Computed values

According to PBE, the C_B(-1,-1) C_B(0,0) C_B(1,0) C_B(1,1) C_N(-1,-1) C_N(0,0) C_N(1,0) Be_B(0,-1) defect complex in hBN at strain ε = (0%, +1%) has a ZPL of 2.531 eV, a Huang–Rhys S factor of 0.614, an inverse radiative decay rate of 2.71 ns and a triplet energy relative to the ground state of 2.30 eV.
At the PBE level, NV⁻ in diamond at (−0.4, −0.4, 0)% strain shows a ZPL of 1.909 eV, an inverse radiative decay rate of 27.6 ns and a Stark-shift dipole moment in the z direction of 2.97 D.
According to PBE, NV⁻ in 3C-SiC at (+2, +2, −1)% strain has a ZPL of 0.8952 eV, a Huang–Rhys S factor of 0.892 and an inverse radiative decay rate of 119 ns.
According to ΔSCF r2SCAN, the NV⁻ center in 3C-SiC with three Ge cap atoms under (−2, −2, +1.2)% strain has a ZPL of 1.141 eV.